clean Ir(111) surface, surface Ir atom (bonded to 9 Ir, and to Al of the adsorbate; level with the adsorbate-free surface's top heavy atom) beside the adsorbed product of the step AlHMe2 → AlMe2* + H*, adsorption density 0.98 nm⁻² | r2SCAN ΔSCF on r2SCAN+rVV10 geometries (remark: its lab check passed, but had no case like this; the product may have lower forms) | binding energy of the Ir 4f7/2 photoemission line (zero at the Fermi level, calibrated using one measured line) 60.31 eV | Ir 4f7/2 chemical shift referenced to the substrate's own Ir 4f7/2 line -0.50 eV | Ir 4f7/2 core-level shift excluding final-state screening, relative to the same line of the substrate -0.59 eV | Ir 4f7/2 final-state shift vs. the substrate line 0.09 eV